First-principles data

| Crystal | Case | Functional | Remark | Result |
|---|---|---|---|---|
| am-In2O3 | In atom (bonded to 6 O at 2.06 to 2.40 Å), quenched structure 4, no defects | LAK on r2SCAN geometries | such values missed their lab check, which had only other elements; a learned potential made the glass; the sign means little, as η is near 1 | C_Q(¹¹⁵In) 242 MHz |
| am-InGaZnO4 | In atom (bonded to 6 O; to 5 O without the defect; 2.77 Å from the defect) at interstitial H (charge +1; as a hydroxyl; nearest metals Ga at 2.5 Å, In at 2.7 Å, In at 2.8 Å, Ga at 3.1 Å and In at 3.1 Å) | LAK on r2SCAN geometries | such values missed their lab check, which had only other elements; a learned potential made the glass; the sign means little, as η is near 1 | C_Q(¹¹⁵In) 318 MHz |
| SiHMe3 adsorbed on bare Co(0001) | coverage 1.19 per nm², reacted: split into SiC3H9 (on Co) and H (on Co), 1 Si-H bond opened | rev-vdW-DF2 | the same calculation in r2SCAN+rVV10 missed its lab check; other products may be lower | ΔE_ads, reactive, from the gas phase (exothermic < 0) -1.28 eV |
| Si on C's site near the interface of SiO2 on the polar faces of 4H-SiC | 0.4 Å into the 4H-SiC from interface 2, the C face, (000-1), of 4H-SiC against SiO2, at a site bonded to 4 Si | TASK | one site in one model; one charge is only metastable; includes a wider rearrangement of the stack; not converged with the cell's size; the same calculation in HSE06 missed its lab check | (0/-2) charge transition level above the VBM of 4H-SiC 3.62 eV |
| amorphous HfN | melt-quenched | r2SCAN on PBEsol geometries | a learned potential made the glass | rough Hf-derived fraction of the atom-projected DOS at the Fermi level 85 %; rough N-derived fraction of the atom-projected DOS at the Fermi level 15 % |
| the reaction AlH(CH3)2* + RhF6* → AlH(CH3)2F* + RhF5* on Al/Rh-terminated RhAl(110) | - | harmonic transition-state theory on optB88-vdW//rev-vdW-DF2 | the same calculation in rev-vdW-DF2 missed its lab check on barriers; a bond is so stretched that an adsorbate may be little more than its pieces; only an estimate, as no saddle converged | log10(kf/s⁻¹) at 200 °C, per site at unit coverages 10.6; log10(kf/s⁻¹) at 300 °C, per site at unit coverages 10.8; log10(kf/s⁻¹) at 400 °C, per site at unit coverages 10.9 |
| amorphous In-Zn oxide (In:Zn = 2:1) | In atom (with a share of the trapped electrons; neighbours O at 2.19, 2.20, 2.30, 2.32 and 2.32 Å; nearest metal In at 3.04 Å; 2.42 Å from the defect) at interstitial H (charge -1; as a hydroxyl; nearest metals In at 2.3 Å, Zn at 2.3 Å, In at 2.4 Å, In at 2.5 Å and In at 2.9 Å) | LAK on r2SCAN geometries | such values missed their lab check, which had only other elements; a learned potential made the glass; it may ionize in a larger cell; metals trap two of the electrons, and in HSE06 such forms are almost never as stable as charge +1; includes a lasting rearrangement of the glass; the sign means little, as η is near 1 | C_Q(¹¹⁵In) 152 MHz; EFG tensor asymmetry 0.94 |
| amorphous In-Ga-Zn oxide (In:Ga:Zn = 1:1:2) | O atom (neighbours Ga at 1.87 Å (which has 3 O), Zn at 1.97 Å (4 O), In at 2.16 Å (5 O), Zn at 2.32 Å (5 O); 3.04 Å from the defect) at an O vacancy (charge +1; the missing O was bonded to 2 Ga and 1 Zn; nearest metals Ga at 1.6 Å, Ga at 2.0 Å, Zn at 2.3 Å, Zn at 3.5 Å and Ga at 3.6 Å) | LAK on r2SCAN geometries | not checked against measurements; a learned potential made the glass; this form is never the stable one in HSE06 | oxygen-17 isotropic hyperfine coupling (HFC) -42.1 MHz; ¹⁷O hyperfine principal value (smallest in magnitude) -29.3 MHz; intermediate-magnitude principal component of the oxygen-17 hyperfine interaction -29.6 MHz; ¹⁷O hyperfine tensor eigenvalue of greatest magnitude -67.4 MHz |
| Cu(111) (clean surface) | reaction [C8H17S]* + Ru(tmm)(CO)3 → [C8H17S]Ru(tmm)(CO)2* + CO (Ru(tmm)(CO)3 = tricarbonyl(trimethylenemethane)ruthenium) at a full inhibitor layer of 1-octanethiol (bound by OctSH → C8H17S* + ½ H2; 6.1 per nm²), less one molecule per cell,, at a gas pressure of 10 Pa, in a 1.48 nm² simulation cell | transition-state theory on optB88-vdW//r2SCAN+rVV10 | not checked against measurements; a structure isn't fully relaxed; from a constrained structure, not a true saddle; other bonds change too; the final products' energy is unknown; with estimated vibrations | log10 of the site-normalised net rate (s⁻¹) at 150 °C, parallel reactions not considered -31.8; log10 of the site-normalised net rate (s⁻¹) at 250 °C, parallel reactions not considered -25.9; log10 of the site-normalised net rate (s⁻¹) at 350 °C, parallel reactions not considered -21.8 |
| hydroxylated monoclinic HfO2(001), with 7.6 bridging OH per nm², after adsorbing 5.7 HF per nm² | reaction HF(g) → HF(surface, split or whole), 1.05 nm² cell | r2SCAN+rVV10 | not checked against measurements; a rebuilt layer, which a real surface needn't reach | mean ΔE_rxn from zero up to this coverage -1.62 eV; coverage-averaged reaction energy, 3.8 nm⁻² → this coverage -1.53 eV |
| H-terminated Si(001)-(2×1) stepped surface whose SB step edges are not rebonded | reaction Ge2H6(g) + H* → GeH3* + GeH4(g) (exchange with a surface group; the molecule's Ge atom gives one of its own H atoms to the leaving group, and takes the surface's) at a surface Si atom at a step's edge, A = 4.73 nm² per surface cell | r2SCAN+rVV10 | - | change in activation energy on including ZPE, with the adsorbed state as the initial state -0.08 eV; ZPE contribution to the saddle-point energy relative to the separated reactants -0.06 eV; zero-point energy correction to the adsorption energy before reaction 0.02 eV; ZPE(separated products) − ZPE(separated reactants) -0.01 eV |
| rutile TiO2 with 1 Ti replaced by Hf in a supercell of 8 formula units | (110) film coherently strained to IrO2, space group Cm, axes of the ideal rutile cell with a ≤ b | DFT-LDA | not checked against measurements; functionals give different space groups; for one orientation of the dopants; undoped rutile TiO2 comes out much too soft; includes local shifts around the defects | polar displacement parallel to a averaged over titanium sites 0.006 Å; average polar displacement of Ti along b 0.006 Å; average Ti polar off-centering along c 0.133 Å |
| a-SiO2 with a surface OH coverage of 4.1 per nm² | MoOCl4 adsorbed on a full inhibitor layer of acetic acid (bound by AcOH + OH* → C2H3O2* + H2O; 3.4 per nm²), A = 1.45 nm² per cell | HSE06-D3(BJ)//r2SCAN+rVV10 | not checked against measurements; one patch of a glass that a learned potential made; the slab has a lower form | adsorption energy of the intact molecule, negative when bound -1.04 eV |
| the reaction Ti(N(CH3)2)Cl2* → TiCl2* + N(CH3)2* on Si/Ti-terminated C54-TiSi2(131) (axes a < b < c) | - | rev-vdW-DF2 | this method puts whole depositions too far uphill | reaction energy relative to isolated adsorbed species, without coadsorbate interactions 0.22 eV |
| amorphous 1:4:1 indium-gallium-zinc oxide | O atom (bonded to 2 In and 2 Ga at 2.00 to 2.21 Å), quenched structure 1, no defects | HSE06 on r2SCAN geometries | such values missed their lab check; a learned potential made the glass; the sign means little, as η is near 1 | ¹⁷O quadrupolar coupling constant C_Q 1.48 MHz |
| gas-phase EI fragmentation WF5(OH) + e⁻ → [WF4(OH)]⁺ + F + 2e⁻ | - | PBE0-D3(BJ)//ωB97X-D3(BJ) | not checked against measurements | thermodynamic energy threshold E_thr at 0 K 13.17 eV |
| gas-phase reaction Ta2I10 → 2 TaI5 | - | optB88-vdW//PBE0-D3(BJ) | not checked against measurements | ΔH_diss(298 K) 54.0 kJ mol⁻¹ |
| clean (110) surface of RuAl | surface Ru atom (bonded to 6 Al and 4 Ru, and to Ga of the adsorbate; level with the adsorbate-free surface's top heavy atom; one of 2 alike) beside reacted GaEt3 (split into C2H5Ga (on Al and Ru) and 2 × C2H5 (on Ru)), adsorbate coverage of 1.00 per nm² | PBEsol ΔSCF on r2SCAN+rVV10 geometries | its lab check passed, but had no case like this; its calibration, in a metal, may not carry over; other products may be lower | binding energy of the Ru 3d5/2 photoemission line (zero at the Fermi level, calibrated using one measured line) 278.69 eV |
| Ce-doped o-HfO2 (Pca2₁) at 12.5% cation substitution with clustered dopants | polar–spacer layer exchange pathway, uniform ferroelectric switching in a Hf28Ce4O64 supercell at zero stress | r2SCAN+rVV10 | another path to the same state is lower | volume per cation site at the transition state 36.10 Å3; computed band gap Eg (at the transition state) 2.44 eV |
| the aqueous cleavage of the Ge-Ge bond of GeH2(GeH3)-GeH3 (a cluster model of germanium) by HF with HCl | 3 further explicit waters, etchant at 1 mol/L, its parts already together, direct path with no adduct | r2SCAN-D4/SMD//B3LYP-D4 | this method missed its lab check | Gibbs energy change ΔG for forming the prereaction complex from the separated reactants at 25 °C 32.3 kJ mol⁻¹; ΔGTS vs. isolated reactants (Ge–F formation + Ge–Ge scission + 2 H transfers, T = 25 °C) 153.8 kJ mol⁻¹; Gibbs energy ΔG of the post-reactive complex relative to the reactants at infinite separation (25 °C) 40.8 kJ mol⁻¹ |
| gas-phase dissociative ionization e⁻ + SiMe(OEt)2 → SiMe(OEt)⁺ + OEt + 2 e⁻ | - | r2SCAN-D4//ωB97X-D3(BJ) | not checked against measurements; a structure keeps a stray imaginary mode | thermodynamic energy threshold E_thr at 0 K 10.92 eV |
| Al(C2H5)(a) → Al(a) + C2H5(a) on the (110) face of CoAl exposing both Al and Co | - | r2SCAN+rVV10//rev-vdW-DF2 | this method puts whole depositions too far uphill; the slab's lower magnetic state isn't used | reaction energy relative to isolated adsorbed species, without coadsorbate interactions 0.53 eV |
| amorphous Si3N4 with 4.3 NH2 and 4.3 NH per nm² | reaction NH2* + aniline → NHPh* + NH3, 1.16 nm² cell | HSE06-D3(BJ)//r2SCAN+rVV10 | r2SCAN+rVV10 missed its lab check on barriers; its edge-sharing tetrahedra may be unusually reactive; one patch of a glass that a learned potential made; the adsorbed and transition states count from slightly different forms of the surface; the slab has a lower form | transition-state energy relative to the adsorbed state 1.83 eV |
| bare Ru(0001) | inhibitor layer of benzoic acid (bound by PhCOOH → C7H5O2* + ½ H2), 1.57 nm² cell | optB88-vdW//r2SCAN+rVV10 | r2SCAN+rVV10 missed its lab check on layers' densities and losses | saturation coverage, until sites run out or further molecules gain over 2.0 eV less than the first 2.5 molecules per nm² |